DFT results

GaGeSiO6 [P2] was studied in DFT-LDA, where its ΔE_f equals -2.05 eV per atom.

Within DFT (PBEsol), Ge7C [Pmn21] is found to have a ΔE_f of 0.33 eV per atom.

Hf3SiO8 [Pmmm] was studied in DFT (PBEsol), where its ΔE_f equals -3.08 eV per atom.

Bi2CrO6 [I-42m] was studied in r2SCAN meta-GGA (remark: doubtful: it includes the strain energy of another functional's geometry), where its ΔE_f equals -1.52 eV per atom.

Within DFT (PBE), HfGeSi2Se8 [P3m1] is found to have a ΔE_f of -0.09 eV per atom.

Within DFT (PBE), BaSrInTaO6 [F-43m] is found to have a ΔE_f of -2.66 eV per atom.

Within SevenNet-l3i5+D3(BJ) (machine-learned potential), Sn2ZnO3 [Cmm2] is found to have a ΔE_f of -1.23 eV per atom.

Pb2SnTiO6 [P4/mmm] was studied in DFT (PBE), where its ΔE_f equals -1.82 eV per atom.